crystal  space group  case  method  refractive index at 589 nm, if that lies below the direct gap  birefringence at 589 nm, if that lies below the direct gap
Mg₂CdMoO₆  No. 146  gap: HSE06, wavelength: 589, thickness: 500  r2SCAN with independent particles and HSE06's gap, at 589 nm  2.37  0.040
SiSe₂  No. 122  gap: HSE06, wavelength: 589, thickness: 500  r2SCAN+rVV10 with independent particles and HSE06's gap, at 589 nm  2.64  0.086